First-principles data

Formula  Case  Method  Remark  Energy change of the surface reaction, each species adsorbed on its own [eV]
AlBrI* dissociation to AlBr* + I* on the (110) face of Al-terminated D0₂₃ (ZrAl3-type) ZrAl₃  -  rev-vdW-DF2  this method puts whole depositions too far uphill  0.06
the reaction Al(N(CH3)2)(Me-amd)* → Al(N(CH3)2)* + Me-amd* on Al/Cu-terminated η2-CuAl(001) (axes b < c < a)  Me-amd: N,N'-dimethylacetamidinate  r²SCAN+rVV10//rev-vdW-DF2  this method puts whole depositions too far uphill  -0.25